{"formula": "AlPS4", "sg": "#82", "xc": "PBEsol+D3", "electron effective mass m* [m_e]": 0.81}
{"formula": "BeZn3S3Te", "sg": "P3m1", "xc": "PBEsol", "electron effective mass m* [m_e]": 0.18}
{"formula": "Mg6Se5O", "sg": "#157", "xc": "BLYP", "electron effective mass m* [m_e]": 0.20}
{"formula": "K5LiO2Po", "sg": "#123", "xc": "r2SCAN+D3(BJ)-ATM", "electron effective mass m* [m_e]": 0.39}
{"formula": "BiAsTe2S", "sg": "P2/m", "xc": "revTPSS", "remark": "doubtful: the gap is so narrow that the bands may be inverted", "electron effective mass m* [m_e]": 0.08}
{"formula": "MgCd3Se3Te", "sg": "#156", "xc": "HSE06", "electron effective mass m* [m_e]": 0.13}
{"formula": "half-Heusler TiIrAs", "sg": "#216", "xc": "r2SCAN", "electron effective mass m* [m_e]": 0.24}
{"formula": "Mg2Cd2Se3Te", "sg": "#6", "xc": "optB88-vdW", "electron effective mass m* [m_e]": 0.12}
{"formula": "ScInAlN3", "sg": "#156", "xc": "PBEsol", "electron effective mass m* [m_e]": 0.52}
{"formula": "Li2MgGeTe4", "sg": "#82", "xc": "HSE06", "remark": "doubtful", "electron effective mass m* [m_e]": 0.53}
{"formula": "CsKTe", "sg": "#216", "xc": "mBEEF", "electron effective mass m* [m_e]": 0.35}
{"formula": "AlB3P2As2", "sg": "#35", "xc": "r2SCAN-L", "electron effective mass m* [m_e]": 0.48}
{"formula": "InAl3SbAs3", "sg": "#156", "xc": "TASK", "electron effective mass m* [m_e]": 0.15}
{"formula": "Mg5HgSe4Te2", "sg": "#156", "xc": "PBEsol", "electron effective mass m* [m_e]": 0.11}
{"formula": "B3N2P", "sg": "#155", "xc": "r2SCAN+rVV10", "remark": "doubtful", "electron effective mass m* [m_e]": 0.96}
{"formula": "Co2Ir2Sb4TeSe3", "sg": "#1", "xc": "MS2", "electron effective mass m* [m_e]": 1.23}
{"formula": "MgN6", "sg": "#70", "xc": "PBEsol", "remark": "doubtful: two programs disagree under PBEsol", "electron effective mass m* [m_e]": 3.21}
{"formula": "KAuSe2O8", "sg": "#2", "xc": "r2SCAN", "remark": "doubtful", "electron effective mass m* [m_e]": 5.37}
{"formula": "chalcopyrite LiGaTe2", "xc": "LDA", "electron effective mass m* [m_e]": 0.45}
{"formula": "Cu2GeS3", "sg": "Cmc21", "xc": "r2SCAN", "electron effective mass m* [m_e]": 0.15}
{"formula": "CsCaCO3F", "sg": "#187", "xc": "PBEsol", "electron effective mass m* [m_e]": 0.51}
{"formula": "Rb3Cr3Se2S4", "sg": "P1", "xc": "MS-B86bl", "remark": "doubtful", "electron effective mass m* [m_e]": 0.57}
{"formula": "Pb2SnSTeSe", "sg": "#44", "xc": "r2SCAN", "remark": "doubtful", "electron effective mass m* [m_e]": 0.15}
{"formula": "LaYW2N6", "sg": "#38", "xc": "HLE16", "remark": "doubtful", "electron effective mass m* [m_e]": 4.92}
{"formula": "SrZrP2O8", "sg": "#164", "xc": "SCAN", "electron effective mass m* [m_e]": 0.82}
{"formula": "CsNaCdS2", "sg": "I-4m2", "xc": "r2SCAN+D3(BJ)", "electron effective mass m* [m_e]": 0.28}
{"formula": "Ba3SiO", "sg": "#74", "xc": "HLE16", "electron effective mass m* [m_e]": 0.34}
{"formula": "BaLuCuSe3", "sg": "#63", "xc": "r2SCAN+D3(BJ)", "electron effective mass m* [m_e]": 0.53}
{"formula": "In6Te3Se2S", "sg": "#1", "xc": "PBEsol+D3", "electron effective mass m* [m_e]": 0.18}
{"formula": "ordered Sr0.5Ba0.5F2", "sg": "#166", "xc": "r2SCAN", "electron effective mass m* [m_e]": 0.51}
{"formula": "NaIrS2", "sg": "P63/mmc", "xc": "v2-sregTM", "electron effective mass m* [m_e]": 0.37}
{"formula": "InSnGaF6", "sg": "#143", "xc": "LDA", "electron effective mass m* [m_e]": 0.60}